Task: estimate the DFT-r2SCAN result for HfMo2Mn in P1.
Answer: density 10.26 g/cm³, energy above competing phases 48 meV/atom, cohesive energy 5.30 eV/atom and states at Fermi level 0.55 per eV per atom

Q: What does DFT-r2SCAN give for Co2NiCu5 in R-3m?
A: The density is 9.19 g/cm³, the energy above competing phases is 52 meV/atom, the cohesive energy is 4.15 eV/atom and the states at Fermi level is 0.51 per eV per atom.

Q: What does r²SCAN+U+rVV10 give for Sn2OF2 in P2_1/c, #14?
A: The density is 5.62 g/cm³.
As measured, Sn2OF2 (C2/m) has a density of 5.11 g/cm³ (single crystal, measured density).

Task: estimate the r²SCAN+rVV10 result for Bi3S5 in C2/m, #12.
Answer: density 6.47 g/cm³, energy above competing phases 55 meV/atom and cohesive energy 3.25 eV/atom

Q: What does r²SCAN+U give for CaNiMoO4(O2) in P212121?
A: The density is 4.35 g/cm³ and the energy above competing phases is 218 meV/atom.

Q: What does DFT-r2SCAN give for Ta2TcC2 in P4/nmm, #129?
A: The density is 13.54 g/cm³, the energy above competing phases is -40 meV/atom, the cohesive energy is 8.07 eV/atom and the states at Fermi level is 0.35 per eV per atom.

Task: estimate the DFT-r2SCAN result for BaTi5GaN2 in Cmcm, #63.
Answer: density 4.63 g/cm³, energy above competing phases 93 meV/atom, cohesive energy 5.25 eV/atom and states at Fermi level 0.51 per eV per atom

Task: estimate the DFT-r2SCAN result for WMo2N in C2/m, #12.
Answer: density 12.47 g/cm³, energy above competing phases 52 meV/atom, cohesive energy 6.23 eV/atom and states at Fermi level 0.52 per eV per atom

Q: What does DFT-r2SCAN give for YCoC in P4/mmm, #123?
A: The density is 5.77 g/cm³, the energy above competing phases is 67 meV/atom, the cohesive energy is 5.79 eV/atom and the states at Fermi level is 0.34 per eV per atom.

Task: estimate the DFT-r2SCAN result for BaCo2SnN2 in P1, #1.
Answer: density 6.10 g/cm³, energy above competing phases 209 meV/atom, cohesive energy 4.19 eV/atom and states at Fermi level 0.52 per eV per atom

Task: estimate the DFT-r2SCAN result for Ta2W3Mo2 in R-3m, #166.
Answer: density 16.08 g/cm³, energy above competing phases 12 meV/atom, cohesive energy 7.43 eV/atom and states at Fermi level 0.39 per eV per atom

Q: What does DFT-r2SCAN give for rhombohedral K2Sn2O3?
A: The density is 4.05 g/cm³, the energy above competing phases is 5 meV/atom and the cohesive energy is 3.98 eV/atom.
Experiment gives K2Sn2O3 (R-3m) a density of 3.98 g/cm³ (rhombohedral).